Q: What does HSE06 give for Cl on N's site in h-BN [P63/mmc] (remark: a charge may not be stable)?
A: The 0–0 transition energy for electron capture starting from charge state +1 is 3.32 eV, the dFC (electron capture, initial charge state +1) is 1.57 eV, the ⟨ħω⟩ (e⁻ capture, initial q = +1) is 60 meV, the lower limit of the Huang-Rhys parameter for electron capture at q = +1 is 26.1, the classical ΔEb for nonradiative electron capture at charge +1 is 0.49 eV and the vertical emission energy for radiative electron capture by the +1 state is 1.75 eV.

Task: estimate the HSE06 result for La on Sc's site in cubic Sc2O3 [Ia-3] (on the 8a site with 6 O neighbours at a mean 2.12 Å).
Answer: 0–0 transition energy for electron capture starting from charge state +1 5.26 eV, dFC (electron capture, initial charge state +1) 1.45 eV, ⟨ħω⟩ (e⁻ capture, initial q = +1) 63 meV, lower limit of the Huang-Rhys parameter for electron capture at q = +1 23.1, classical ΔEb for nonradiative electron capture at charge +1 2.52 eV and vertical emission energy for radiative electron capture by the +1 state 3.82 eV

Q: What does r2SCAN with HSE06 band edges give for a N_i center in monoclinic hafnium(IV) oxide (remark: a lower state may be missing; a charge may not be stable)?
A: The 0–0 transition energy for electron capture starting from charge state 0 is 3.18 eV, the dFC (electron capture, initial charge state 0) is 1.57 eV and the emission FWHM at 300 K for electron capture in charge state 0 is 0.80 eV.

Q: What does HSE06 give for a Zr_Al center in AlSb (aluminium antimonide) [F-43m] (remark: this method missed its lab check on levels)?
A: The 0–0 transition energy for electron capture starting from charge state +1 is 0.96 eV, the dFC (electron capture, initial charge state +1) is 0.08 eV, the vertical emission energy for radiative electron capture by the +1 state is 0.88 eV and the emission FWHM at 300 K for electron capture in charge state +1 is 0.15 eV.

Q: What does HSE06 give for a Hf_W center in tungstenite (tungsten(IV) sulfide) [P63/mmc]?
A: The 0–0 transition energy for electron capture starting from charge state -1 is 0.82 eV, the dFC (electron capture, initial charge state -1) is 0.02 eV, the vertical emission energy for radiative electron capture by the -1 state is 0.80 eV and the emission FWHM at 300 K for electron capture in charge state -1 is 0.08 eV.

Q: What does HSE06 give for a Co_i center in wurtzite cadmium(II) selenide (remark: a lower state may be missing; this method missed its lab check on levels)?
A: The 0–0 transition energy for electron capture starting from charge state +2 is 0.85 eV, the dFC (electron capture, initial charge state +2) is 0.32 eV, the vertical emission energy for radiative electron capture by the +2 state is 0.53 eV and the emission FWHM at 300 K for electron capture in charge state +2 is 0.31 eV.

Q: What does r2SCAN with HSE06 band edges give for a Pd_Si center in diamond cubic elemental silicon?
A: The zero-phonon line for hole capture in charge state -1 is 0.95 eV.

Q: What does HSE06 give for a Pb_Mo center in molybdenite (moly disulfide) [P63/mmc]?
A: The zero-phonon line for hole capture in charge state -2 is 0.98 eV, the Franck–Condon relaxation energy on hole trapping by the -2 charge state is 0.04 eV, the PL band maximum ħω_max for radiative capture of a VBM hole in charge state -2 is 0.93 eV and the full width at half maximum of the emission band at 300 K for hole capture at charge -2 is 0.11 eV.

Q: What does HSE06 give for a Ta_i center in wurtzite gallium mononitride (remark: a lower state may be missing; the guest may have taken a host atom's site; this method missed its lab check on levels)?
A: The zero-phonon line for hole capture in charge state +2 is 2.27 eV, the Franck–Condon relaxation energy on hole trapping by the +2 charge state is 0.57 eV, the average phonon energy for hole capture in charge state +2 is 72 meV, the lower bound on the electron–phonon coupling strength (Huang–Rhys S) for hole capture at defect charge +2 is 8.0, the classical NMP hole-capture barrier (initial charge state +2) is 1.25 eV and the PL band maximum ħω_max for radiative capture of a VBM hole in charge state +2 is 1.69 eV.

Task: estimate the HSE06 result for a W_i center in rutile tin(IV) oxide [P42/mnm] (remark: a lower state may be missing; a charge may not be stable; the guest may have taken a host atom's site; this method missed its lab check on levels).
Answer: 0–0 transition energy for electron capture starting from charge state +5 1.74 eV, dFC (electron capture, initial charge state +5) 0.94 eV, vertical emission energy for radiative electron capture by the +5 state 0.80 eV and emission FWHM at 300 K for electron capture in charge state +5 0.53 eV

Task: estimate the HSE06 result for a W_Zr center in ordered Hf0.5Zr0.5O2 [P-1] (an ordered alloy).
Answer: zero-phonon line for hole capture in charge state +1 2.83 eV, Franck–Condon relaxation energy on hole trapping by the +1 charge state 0.88 eV, average phonon energy for hole capture in charge state +1 80 meV, lower bound on the electron–phonon coupling strength (Huang–Rhys S) for hole capture at defect charge +1 11.1, classical NMP hole-capture barrier (initial charge state +1) 1.07 eV and PL band maximum ħω_max for radiative capture of a VBM hole in charge state +1 1.95 eV

Task: estimate the r2SCAN with HSE06 band edges result for an Ag_Ta center in B-ditantalum pentoxide [C2/c].
Answer: 0–0 transition energy for electron capture starting from charge state -2 2.57 eV, dFC (electron capture, initial charge state -2) 0.98 eV, ⟨ħω⟩ (e⁻ capture, initial q = -2) 76 meV, lower limit of the Huang-Rhys parameter for electron capture at q = -2 12.9, classical ΔEb for nonradiative electron capture at charge -2 0.64 eV and emission FWHM at 300 K for electron capture in charge state -2 0.68 eV

Q: What does r2SCAN with HSE06 band edges give for P on N's site in β-Si3N4 [P63/m] (on the 6h site with 3 Si neighbours at a mean 1.74 Å)?
A: The 0–0 transition energy for electron capture starting from charge state +1 is 4.80 eV, the dFC (electron capture, initial charge state +1) is 1.24 eV, the ⟨ħω⟩ (e⁻ capture, initial q = +1) is 61 meV, the lower limit of the Huang-Rhys parameter for electron capture at q = +1 is 20.4, the classical ΔEb for nonradiative electron capture at charge +1 is 2.57 eV and the emission FWHM at 300 K for electron capture in charge state +1 is 0.71 eV.

Q: What does DD-RSH-CAM give for vanadium (V, which isn't a vacancy) on Zn's site in ZnInGaO4 [R3m] (remark: this method missed its lab check on levels)?
A: The 0–0 transition energy for electron capture starting from charge state +3 is 2.42 eV, the dFC (electron capture, initial charge state +3) is 1.35 eV, the ⟨ħω⟩ (e⁻ capture, initial q = +3) is 89 meV, the lower limit of the Huang-Rhys parameter for electron capture at q = +3 is 15.1, the classical ΔEb for nonradiative electron capture at charge +3 is 0.22 eV and the vertical emission energy for radiative electron capture by the +3 state is 1.08 eV.

Q: What does r2SCAN with HSE06 band edges give for a Ca_Ge center in diamond-cubic germanium [Fd-3m] (remark: an unsure finite-size correction; not converged with the cell's size; this method missed its lab check on levels)?
A: The 0–0 transition energy for electron capture starting from charge state 0 is 0.50 eV, the dFC (electron capture, initial charge state 0) is 0.23 eV, the ⟨ħω⟩ (e⁻ capture, initial q = 0) is 15 meV, the lower limit of the Huang-Rhys parameter for electron capture at q = 0 is 15.7, the classical ΔEb for nonradiative electron capture at charge 0 is 0.08 eV and the emission FWHM at 300 K for electron capture in charge state 0 is 0.26 eV.

Q: What does HSE06 give for a Cu_Ga center in cubic gallium monophosphide (remark: this method missed its lab check on levels)?
A: The 0–0 transition energy for electron capture starting from charge state -1 is 1.37 eV, the dFC (electron capture, initial charge state -1) is 0.16 eV, the ⟨ħω⟩ (e⁻ capture, initial q = -1) is 32 meV, the lower limit of the Huang-Rhys parameter for electron capture at q = -1 is 5.1, the classical ΔEb for nonradiative electron capture at charge -1 is 2.25 eV and the vertical emission energy for radiative electron capture by the -1 state is 1.21 eV.

Q: What does DD-RSH-CAM give for a B_O center in rhombohedral barium metatitanate (remark: an unsure finite-size correction)?
A: The zero-phonon line for hole capture in charge state +4 is 3.53 eV, the Franck–Condon relaxation energy on hole trapping by the +4 charge state is 1.15 eV, the average phonon energy for hole capture in charge state +4 is 80 meV, the lower bound on the electron–phonon coupling strength (Huang–Rhys S) for hole capture at defect charge +4 is 14.4, the classical NMP hole-capture barrier (initial charge state +4) is 1.23 eV and the PL band maximum ħω_max for radiative capture of a VBM hole in charge state +4 is 2.38 eV.

Q: What does r2SCAN with HSE06 band edges give for interstitial Ru in rutile TiO2 [P42/mnm] (remark: a lower state may be missing; a charge may not be stable)?
A: The 0–0 transition energy for electron capture starting from charge state +4 is 1.73 eV, the dFC (electron capture, initial charge state +4) is 0.62 eV, the ⟨ħω⟩ (e⁻ capture, initial q = +4) is 70 meV, the lower limit of the Huang-Rhys parameter for electron capture at q = +4 is 8.9, the classical ΔEb for nonradiative electron capture at charge +4 is 0.50 eV and the emission FWHM at 300 K for electron capture in charge state +4 is 0.52 eV.

Q: What does DD-RSH-CAM give for Ti on Al's site in YAG (Y3Al5O12) [Ia-3d] (on the 16a site with 6 O neighbours at a mean 1.92 Å) (remark: this method missed its lab check on levels)?
A: The zero-phonon line for hole capture in charge state 0 is 4.97 eV, the Franck–Condon relaxation energy on hole trapping by the 0 charge state is 1.26 eV, the average phonon energy for hole capture in charge state 0 is 82 meV, the lower bound on the electron–phonon coupling strength (Huang–Rhys S) for hole capture at defect charge 0 is 15.3, the classical NMP hole-capture barrier (initial charge state 0) is 2.73 eV and the PL band maximum ħω_max for radiative capture of a VBM hole in charge state 0 is 3.71 eV.

Task: estimate the HSE06 result for a Pt_i center in 2H-aluminium nitride (remark: a lower state may be missing; this method missed its lab check on levels).
Answer: 0–0 transition energy for electron capture starting from charge state +1 3.78 eV, dFC (electron capture, initial charge state +1) 1.06 eV, ⟨ħω⟩ (e⁻ capture, initial q = +1) 67 meV, classical ΔEb for nonradiative electron capture at charge +1 1.73 eV, vertical emission energy for radiative electron capture by the +1 state 2.71 eV and emission FWHM at 300 K for electron capture in charge state +1 0.68 eV

Task: estimate the r2SCAN with HSE06 band edges result for a Sb_Ta center in ferroelectric lithium metatantalate.
Answer: zero-phonon line for hole capture in charge state -2 4.09 eV, Franck–Condon relaxation energy on hole trapping by the -2 charge state 1.13 eV, average phonon energy for hole capture in charge state -2 75 meV, lower bound on the electron–phonon coupling strength (Huang–Rhys S) for hole capture at defect charge -2 15.1, classical NMP hole-capture barrier (initial charge state -2) 1.93 eV and full width at half maximum of the emission band at 300 K for hole capture at charge -2 0.73 eV

Task: estimate the r2SCAN with HSE06 band edges + a polaron self-interaction correction result for Y on Ga's site in alpha-Ga2O3 [R-3c].
Answer: 0–0 transition energy for electron capture starting from charge state +1 3.81 eV, dFC (electron capture, initial charge state +1) 1.34 eV, ⟨ħω⟩ (e⁻ capture, initial q = +1) 54 meV, lower limit of the Huang-Rhys parameter for electron capture at q = +1 24.6, classical ΔEb for nonradiative electron capture at charge +1 1.14 eV and emission FWHM at 300 K for electron capture in charge state +1 0.72 eV

Q: What does DD-RSH-CAM give for Si on O's site in cubic Y2O3 [Ia-3]?
A: The zero-phonon line for hole capture in charge state +4 is 3.63 eV and the Franck–Condon relaxation energy on hole trapping by the +4 charge state is 3.22 eV.

Task: estimate the r2SCAN with HSE06 band edges result for Zn on C's site in 4H-SiC [P63mc] (on the 2b site with 4 Si neighbours at a mean 1.88 Å).
Answer: zero-phonon line for hole capture in charge state 0 1.72 eV, Franck–Condon relaxation energy on hole trapping by the 0 charge state 0.34 eV, average phonon energy for hole capture in charge state 0 79 meV, lower bound on the electron–phonon coupling strength (Huang–Rhys S) for hole capture at defect charge 0 4.4, classical NMP hole-capture barrier (initial charge state 0) 1.38 eV and full width at half maximum of the emission band at 300 K for hole capture at charge 0 0.41 eV